Crystal & System & Functional & Remark & Result \\
\hline
a-Si$_3$N$_4$ with 4.3 NH$_2$/nm² and 4.3 NH/nm² & surface N atom (bonded to 3 Si, and to O of the adsorbate; 1.5 Å below the adsorbate-free surface's top heavy atom) beside intact adsorbed O3, coverage 0.86 per nm² & r²SCAN on r²SCAN+rVV10 geometries & one small patch, and a learned potential made the glass; the surface is metastable, as it has a lower form; at best metastable, as a reacted form is lower & N Bader charge (ground state) -1.36 e; N Bader charge (core-hole state, incl. hole charge) -1.11 e \\
α-cristobalite SiO$_2$(101) slab with single (Q3) silanols at a coverage of 4.9 nm⁻² & N atom (in C4H11NSi; bonded to 2 C and Si; accepting an H bond from O) of the adsorbed product of the step O-SiH2(NEt2)* + H → O-SiH(NEt2)* + H2 (earlier: SiH2(NEt2)2 binds at O-H and loses NEt2 as HNEt2), coverage 0.61 per nm² & r²SCAN on r²SCAN+rVV10 geometries & the product may have lower forms & N Bader charge (ground state) -1.52 e; N Bader charge (core-hole state, incl. hole charge) -1.33 e; extra electrons in the adsorbate's Bader volumes with the core hole relative to the ground state (overestimate of charge transfer) 0.14 \\